When Sc2HfGe3 (space group Cmcm) is calculated with DFT-r2SCAN, the shear modulus is 65 GPa and the Young's modulus of elasticity is 163 GPa.
We ran r2SCAN+rVV10 on In8CAs7HS31 (space group P1) and found that its magnetization M is 0.0 Bohr magnetons per atom.
We ran DFT-r2SCAN on Ni3Pt2Te (space group P4/nmm) (remark: the magnetic order is undecided) and found that its magnetization M is 0.4 Bohr magnetons per atom.
When NiCr2O4 (space group Imma) is calculated with r2SCAN+U (remark: the magnetic order is undecided), the μ0M is 0.00 T and the ferromagnetic stabilization energy relative to the lowest competing magnetic order is -50 meV per magnetic atom. As measured, NiCr2O4 (phase not stated) has a saturation moment per atom of 0.043 μB (4.2 K, at 7400 Oe, saturation magnetisation).
When Sr2GaTaO6 (space group I4/m) is calculated with DFT-r2SCAN, the calculated direct band gap is 4.61 eV.
When Na6LiAl3Ge2O12 (space group Pc) is calculated with DFT-HSE06, the calculated direct band gap is 5.04 eV and the calculated SOC-corrected band gap is 5.00 eV.
We ran DFT-r2SCAN on Ti3TaC4 (space group C2/m) and found that its volume is 10 Å3/atom.
We ran the study of adsorption in HSE06 (starting from r2SCAN's structures) on the Ni2Sn (0 0 1) surface (space group P4/nmm) and found that its hybrid-DFT (HSE06) adsorption energy for *H is 0.14 eV, its E_ads of CO (HSE06) is -1.18 eV and its HSE06 adsorption energy difference E_ads(H) − E_ads(CO) is 1.33 eV.
We ran DFT-r2SCAN on Sc37Si30S7 (space group Immm) and found that its volume is 18 Å3/atom.
When LaTi6N9 (space group P-31m) is calculated with DFT-r2SCAN, the formation enthalpy is -1.7 eV atom⁻¹.
We ran DFT-r2SCAN on Sr2Zr5N8 (space group Cm) and found that its volume is 15 Å3/atom.
When the RuSn4Te2 (0001) surface (space group P-3m1) is calculated with DFT-r2SCAN, the surface energy σ is 0.0 J/m^2.